Computed values

compound  space group  system  theory  result  experiment
layered perovskite Rb2MgF4  -  for T = 300 K  DFT (r2SCAN)  κ_L along a 4.0 W m-1 K-1; b-axis lattice thermal conductivity 4.0 W m-1 K-1; κ_L along c 2.2 W m-1 K-1  -
double perovskite Cs2NaBiCl6  -  electrons as charge carriers  HSE06 + SOC  maximum PF/τ at room temperature with a Seebeck coefficient of at least 100 μV/K in magnitude 7.5 ×10¹⁰ W/(m K² s)  -
orthorhombic LiSrSb  Pnma, No. 62  for T = 300 K  r2SCAN+rVV10  κ_L along a 3.3 W m-1 K-1; b-axis lattice thermal conductivity 4.3 W m-1 K-1; κ_L along c 2.7 W m-1 K-1  -
BaSr5S6  C2/m  -  r2SCAN+rVV10 and r2SCAN  centre of the most intense infrared absorption band 178 cm^-1; intensity of the strongest IR band 964 km/mol; IR intensity summed over all modes 4217 km/mol; highest longitudinal-optic (LO) polar mode frequency 289 cm^-1  -
cubic Co2PtS4  Fd-3m, No. 227  -  DFT (r2SCAN)  average vibrational frequency of the cobalt atoms 228 cm^-1; average vibrational frequency of the platinum atoms 104 cm^-1; average vibrational frequency of the sulfur atoms 301 cm^-1  -
EuSnSbO6  P312  at 600 K  DFT (r2SCAN)  cubic-to-harmonic force ratio in percent at classical thermal displacements 20; percent 4-phonon contribution to τ⁻¹ of heat-carrying phonons 7; percentage contribution of tunneling to thermal conductivity 7  -
triclinic GaPOSe3  P1, No. 1  -  DFT (r2SCAN)  k²_max (thickness-shear mode) 1.9 %; maximum clamped-film piezoelectric constant e_31,f 0.20 C/m²; maximum energy harvesting figure of merit 0.56 GPa  -
monoclinic BaSrSiS4  P21/m, No. 11  -  r2SCAN+rVV10  nearest-neighbour Si–S distance 2.12 Å; nearest-neighbour Sr–S distance 2.97 Å; nearest-neighbour Ba–S distance 3.19 Å  -
monoclinic In2S5  Cc, No. 9  for T = 300 K  r2SCAN+rVV10  median heat-carrier speed in the least thermally conductive direction 1.3 km s⁻¹; median phonon scattering time for heat-carrying modes in the direction of poorest heat conduction 8.8 ps  -
hexagonal La3NiAlS7  P63, No. 173  for T = 300 K  DFT (r2SCAN)  lattice thermal conductivity κ_L 1.8 W m-1 K-1; κ_lat without phonon-isotope scattering 1.8 W m-1 K-1; polycrystalline lattice thermal conductivity (100 nm grain size) 1.2 W m-1 K-1; phononic thermal diffusivity 1.1 mm²/s; ρc_v 1.66 MJ/(m³ K); heat-capacity-weighted anharmonic phonon linewidth as a percentage of frequency 2.3  -
Sr2ScInS5  Cmc21  -  DFT (r2SCAN)  average LO phonon energy 33 meV  -
β-Ga2Se3  -  -  DFT (r2SCAN)  average linear coefficient of thermal expansion (CTE) at 100 K 6.9 ppm/K; average linear coefficient of thermal expansion (CTE) at 200 K 9.4 ppm/K; average linear coefficient of thermal expansion (CTE) at room temperature 10.0 ppm/K; average linear coefficient of thermal expansion (CTE) at 400 K 10.3 ppm/K; average linear coefficient of thermal expansion (CTE) at 500 K 10.4 ppm/K; average linear coefficient of thermal expansion (CTE) at 700 K 10.5 ppm/K  linear thermal expansion coefficient 8.9 10⁻⁶/K (monoclinic)